Computed values

r²SCAN gives hauerite (MnS2) (Pa-3, #205) a maximum local magnetic moment of 4.28 μB, a net magnetization of 0.00 T and an energetic preference for ferromagnetism over the lowest-lying alternative ordering of -115 meV per magnetic atom. Experiment gives it an ordered moment of 5 μB (pyrite, for Mn).

r2SCAN+U predicts that monoclinic CrNa2F4 (P2_1/c, #14) (remark: the magnetic order is undecided) has a maximum local magnetic moment of 3.09 μB, a net magnetization of 0.53 T and an energetic preference for ferromagnetism over the lowest-lying alternative ordering of 1 meV per magnetic atom.

r2SCAN+U predicts that orthorhombic Nb2MnO6 (Pbcn, #60) has a maximum local magnetic moment of 4.21 μB, a net magnetization of 0.00 T and an energetic preference for ferromagnetism over the lowest-lying alternative ordering of -1 meV per magnetic atom.

r2SCAN+U predicts that orthorhombic Cu2LaO4 (Ima2, #46) has a maximum local magnetic moment of 0.64 μB, a net magnetization of 0.00 T and an energetic preference for ferromagnetism over the lowest-lying alternative ordering of -13.6 meV per magnetic atom.

r2SCAN+U gives Ti3Ta6O14 (P-1) (remark: the magnetic order is undecided) a maximum local magnetic moment of 0.72 μB, a net magnetization of 0.04 T, a spin polarization ratio at the Fermi energy (absolute value) of 0.00 % and an energetic preference for ferromagnetism over the lowest-lying alternative ordering of -3 meV per magnetic atom.

r²SCAN predicts that cubic VOs2Si (Fm-3m, #225) (remark: the magnetic order is undecided) has a maximum local magnetic moment of 0.89 μB, a net magnetization of 0.00 T, a spin polarization ratio at the Fermi energy (absolute value) of 0.00 % and an energetic preference for ferromagnetism over the lowest-lying alternative ordering of -3 meV per magnetic atom.

r²SCAN gives rhombohedral Fe7O8 (R3m, #160) (remark: the magnetic order is undecided) a maximum local magnetic moment of 3.74 μB, a net magnetization of 0.00 T, a spin polarization ratio at the Fermi energy (absolute value) of 0.00 % and an energetic preference for ferromagnetism over the lowest-lying alternative ordering of -3 meV per magnetic atom.

r²SCAN predicts that Ba8MnGe (P4/nmm) has a maximum local magnetic moment of 3.93 μB, a net magnetization of 0.00 T, a spin polarization ratio at the Fermi energy (absolute value) of 23 % and an energetic preference for ferromagnetism over the lowest-lying alternative ordering of -114 meV per magnetic atom.

r²SCAN gives NiGa12O19 (C2/m) a maximum local magnetic moment of 1.65 μB, a net magnetization of 0.00 T and an energetic preference for ferromagnetism over the lowest-lying alternative ordering of -1 meV per magnetic atom.

r²SCAN predicts that Sr4TiMo3O12 (P4/mmm) has a maximum local magnetic moment of 0.73 μB, a net magnetization of 0.00 T and a spin polarization ratio at the Fermi energy (absolute value) of 0.00 %.

r2SCAN+U gives monoclinic PdCuO3 (C2/m, #12) a maximum local magnetic moment of 0.69 μB, a net magnetization of 0.00 T and an energetic preference for ferromagnetism over the lowest-lying alternative ordering of -9 meV per magnetic atom.

r2SCAN+U gives monoclinic V2GaO4F (C2/m, #12) (remark: the magnetic order is undecided) a maximum local magnetic moment of 1.55 μB, a net magnetization of 0.50 T and an energetic preference for ferromagnetism over the lowest-lying alternative ordering of 0.0 meV per magnetic atom.